With HSE06, we obtain for an Ir(Ti) center in tetragonal SrTiO3 (charge +2, spin 3/2, about C1 symmetry, nucleus: O with 2 Ti at 1.91 to 2.01 Å and 2 Sr at 2.70 to 2.72 Å, 4.31 Å from the atom with the most spin, mean of 6 alike) (remark: some of the distortion may be the host's own) a ¹⁷O isotropic hyperfine coupling constant of -0.33 MHz, an anisotropic ¹⁷O hyperfine coupling constant b (A∥ = a + 2b) of -0.52 MHz, a ¹⁷O quadrupolar coupling constant CQ of -1.01 MHz, a quadrupolar asymmetry parameter ηQ of 0.30, a local spin population from Voronoi analysis of 0.007 electrons and a net p-electron spin within the atom's projector augmented-wave sphere of 0.006 electrons.